{"compound": "K2Mg2Si2O7", "space_group": "#162", "system": "at 3 GPa", "method": "SevenNet-0+D3(BJ) (machine-learned potential)", "remark": "without LO-TO splitting", "highest Γ-point phonon frequency [cm^-1]": 921}
{"compound": "LaZnPO", "space_group": "#166", "system": "-4.5% uniaxial strain along [11-20], other dimensions held", "method": "MACE-MPA-0 (machine-learned potential)", "remark": "without LO-TO splitting", "highest Γ-point phonon frequency [cm^-1]": 396}
{"compound": "GaVO4", "space_group": "#13", "system": "on the lattice of InVO4", "method": "DFT-PBEsol", "remark": "without LO-TO splitting", "highest Γ-point phonon frequency [cm^-1]": 719}
{"compound": "BaSrPdAg", "space_group": "Amm2", "system": "-2% biaxial strain in the (001) plane", "method": "DFT-HSE06", "remark": "without LO-TO splitting", "highest Γ-point phonon frequency [cm^-1]": 119}
{"compound": "Pb3SnSeTe3", "space_group": "#123", "method": "PET-OMAD-S (machine-learned potential)", "remark": "without LO-TO splitting", "highest Γ-point phonon frequency [cm^-1]": 116}
{"compound": "ZrGa7", "space_group": "#225", "method": "PET-MAD-S 1.6 (machine-learned potential)", "remark": "without LO-TO splitting", "highest Γ-point phonon frequency [cm^-1]": 218}
{"compound": "PtCu3", "space_group": "#12", "system": "on the lattice of PtAu3", "method": "DFT-r2SCAN", "remark": "without LO-TO splitting", "highest Γ-point phonon frequency [cm^-1]": 117}
{"compound": "Li2SnGeTe4", "space_group": "#42", "method": "DFT-r2SCAN", "remark": "without LO-TO splitting", "highest Γ-point phonon frequency [cm^-1]": 307}
{"compound": "TaCu", "space_group": "Pmmn", "method": "PET-MAD-S 1.6 (machine-learned potential)", "remark": "doubtful: it relaxed to a cell whose proportions differ from the given one's by over 8%; without LO-TO splitting", "highest Γ-point phonon frequency [cm^-1]": 202}
{"compound": "Ta2AlC MAX phase", "system": "+1.2% biaxial strain in the (10-10) plane", "method": "PET-OMAD-S (machine-learned potential)", "remark": "without LO-TO splitting", "highest Γ-point phonon frequency [cm^-1]": 673}
{"compound": "AuSn2", "space_group": "Pnnm", "system": "+4.5% biaxial strain in the (010) plane", "method": "DFT-HSE06", "remark": "without LO-TO splitting", "highest Γ-point phonon frequency [cm^-1]": 153}
{"compound": "Hf2S", "space_group": "#194", "system": "+2.4% uniaxial strain along [11-20]", "method": "HSE03", "remark": "without LO-TO splitting", "highest Γ-point phonon frequency [cm^-1]": 320}